Calculated properties

* Ta2WTe3S3 (Cm): PET-MAD-S 1.6 (machine-learned potential) (remark: doubtful: it includes the strain energy of another functional's geometry) mixing energy relative to Ta2WTe6 and Ta2WS6 in the C2/m structure 9.326 meV per atom